{"formula": "B₄YZr", "sg": "P6/mmm", "xc": "DFT (r2SCAN)", "formation enthalpy [eV/atom]": -0.9}
{"formula": "calcium azide", "sg": "Fddd", "xc": "hybrid DFT (HSE06)", "calculated minimum direct band gap [eV]": 4.77}
{"formula": "ZnBeTe2", "sg": "I-42d", "case": "temperature: 900, bands: hse06, carriers: electrons, doping: 19", "xc": "r2SCAN's bands fitted to HSE06's (with spin-orbit coupling)", "input bandgap (HSE06+SOC) [eV]": 2.47}
{"formula": "cubic sodium selenoantimonate", "sg": "I4̄3m", "xc": "hybrid DFT (HSE06)", "calculated band-gap energy [eV]": 1.9}